| Crystal | Case | Theory | Remark | Adsorption energy difference from the bare surface (positive if weaker) [eV] |
|---|---|---|---|---|
| AlH3(N(CH3)3) adsorbed on Ir(111) precovered with 11.6 Al per nm² | simulation cell of 1.03 nm² in the surface plane | RPBE//rev-vdW-DF2 | the same calculation in rev-vdW-DF2 missed its lab check on clean surfaces; the surface itself rearranges; an adsorbed state may be short-lived; it may split as it lands; the search may have missed a lower arrangement of the layer | 2.77 |
| BH3 adsorbed on Mo(110) with a precoverage of 1.7 (CH3)3CN nm⁻² | simulation cell of 1.75 nm² in the surface plane | RPBE//rev-vdW-DF2 | the same calculation in rev-vdW-DF2 missed its lab check on clean surfaces; the clean surface's cell may differ in width | -0.02 |
| Ru(cyclo[CH2CHCHCHCHCH])(CO)3 adsorbed on Ru(0001) precovered with 7.5 CO per nm² | simulation cell of 1.59 nm² in the surface plane | optB88-vdW//rev-vdW-DF2 | the same calculation in rev-vdW-DF2 missed its lab check on clean surfaces; an adsorbed state may be short-lived; it binds differently on the clean surface | 0.77 |
| H(ads) on Si-precovered, Si-terminated C54-TiSi2(111) (15.4 Si adatoms per nm²) | simulation cell of 1.82 nm² in the surface plane | RPBE//rev-vdW-DF2 | the same calculation in rev-vdW-DF2 missed its lab check on clean surfaces; the surface itself rearranges; the layer rearranges into a lower form than its reference; the layer is metastable; the clean surface's cell may differ in width | -0.17 |
| Rh(CH3C(O)CHC(CH2)O)(acac)2 adsorbed on Rh(111) precovered with 15.9 Si per nm² | 1.57 nm² cell, acac: acetylacetonate | RPBE//rev-vdW-DF2 | the same calculation in rev-vdW-DF2 missed its lab check on clean surfaces; it binds differently on the clean surface | -0.48 |
| Co(cyclo[CCHCHCHCH])(CO)2 adsorbed on Si-terminated CoSi2(111) precovered with 1.3 Co(Cp) per nm² | 1.49 nm² cell | RPBE//rev-vdW-DF2 | the same calculation in rev-vdW-DF2 missed its lab check on clean surfaces; an adsorbed state may be short-lived | 0.33 |
| Ni(EtCp)2 adsorbed on Al/Ni-terminated NiAl(110) precovered with 12.2 Al per nm² | simulation cell of 1.64 nm² in the surface plane | optB88-vdW//rev-vdW-DF2 | the same calculation in rev-vdW-DF2 missed its lab check on clean surfaces; it binds differently on the clean surface | -0.56 |
| Al(CH3)3 adsorbed on the Al/Sc-terminated (111) surface of Al3Sc at an acetylacetonate precoverage of 2.5 nm⁻² | 2.03 nm² cell, acac: acetylacetonate | rev-vdW-DF2 | this method missed its lab check on clean surfaces; the layer rearranges into a higher form than its reference, and a lower one may exist; the clean surface's cell may differ in width | 0.18 |
| adsorbed SiH3N(CH3)2 on NiSi(111) (mixed Ni/Si termination, 2.6 Si/nm² preadsorbed) | simulation cell of 1.16 nm² in the surface plane | RPBE//rev-vdW-DF2 | the same calculation in rev-vdW-DF2 missed its lab check on clean surfaces; an adsorbed state may be short-lived; it may split as it lands | 0.19 |
| AlI3 adsorbed on Al/Rh-terminated RhAl(110) precovered with 2.8 Me-amd per nm² | 1.77 nm² cell, Me-amd: N,N'-dimethylacetamidinate | optB88-vdW//rev-vdW-DF2 | the same calculation in rev-vdW-DF2 missed its lab check on clean surfaces; it may split as it lands; an adsorbed state may be short-lived; the clean surface's cell may differ in width | 0.38 |